Calculated properties

r²SCAN+rVV10 predicts that ordered Cd0.75Zn0.25Se (100) (P-43m) has a surface energy of 0.61 J/m². r²SCAN gives SnCaSr (112) (Pnma) a surface energy of 0.72 J/m². r²SCAN predicts that the (111) surface of cubic Sc2O3 (Ia-3) has a surface energy of 1.14 J/m². r²SCAN gives Al3Ti (118) (I4/mmm) a surface energy of 1.55 J/m². r²SCAN predicts that the (10-12) surface of BaGdZn2Ge2 (P-3m1) has a surface energy of 0.88 J/m². r²SCAN gives Cs2S2 (101) (Immm) a surface energy of 0.17 J/m². r²SCAN predicts that the (001) surface of beta-KSiH3 (Pnma) has a surface energy of 0.18 J/m². r²SCAN gives Pt4CaGe2 (100) (P42/mnm) a surface energy of 1.26 J/m². r²SCAN gives Pt2TmB (21-30) (P6222) a surface energy of 1.89 J/m². r²SCAN predicts that Th3La3Si4 (113) (Amm2) has a surface energy of 1.10 J/m². r²SCAN gives Co2Re (211) (Fd-3m) a surface energy of 3.06 J/m². r²SCAN+rVV10 gives BiLiF4 (100) (I41/a) a surface energy of 0.60 J/m².